Simulation summary

Sr6ScAl(BO3)6 (space group R-3) was studied in r2SCAN, where its cell volume per atom equals 11.8 Å3/atom.
Within PBEsol, tetragonal Sc5Mo2 (space group I4/mmm, tetragonal) is found to have a cell volume per atom of 20.8 Å3/atom.